orthorhombic LaCoAl4 (001) surface (Pmma, no. 51), 13.8 Å film by PBEsol → mean distance to the closest neighbouring atom 2.538 Å, film thickness measured between the outermost atomic centers 12.12 Å, closest atom–atom distance 2.279 Å
MgZn2Te3 (P3m1), (11-20) surface, 6.7 Å film by r2SCAN+rVV10 → surface energy γ 0.45 J/m2